Q: What does r2SCAN+rVV10 give for Pr3Si2S8I (100) [No. 15]?
A: The γ_surf is 0.6 J/m².

Task: estimate the a model fitted to full electron-phonon transport (PBEsol, on bands fitted to HSE06's, with spin-orbit coupling) result for AlTe [P63/mmc].
Answer: maximum p-type power factor 8 μW/(cm K²)

Task: estimate the HSE06 with spin-orbit coupling where it matters, at 300 K result for SrZn2O3 [No. 36].
Answer: hole density-of-states effective mass (HSE06) 2.64 m0

Q: What does r2SCAN+U give for MnVO4 [No. 63]?
A: The volumetric mass density is 3.92 g/cc and the ΔE vs. competing phases is 19 meV/atom.